Ag_Ga in CuAu-type In0.5Ga0.5As (-2 charge state, (001) monolayer superlattice of In and Ga planes approximating the largely random alloy) was studied in r2SCAN, where its Bader charge of As (mean over 4 atoms 2.5 Å from the defect's centre) equals -0.61 e, its Bader charge of In (one atom 4.1 Å from the defect's centre) equals 0.70 e, its Bader charge of In (mean over 7 atoms 4.2 Å from the defect's centre) equals 0.69 e and its Bader charge of Ga (mean over 4 atoms 4.2 Å from the defect's centre) equals 0.67 e.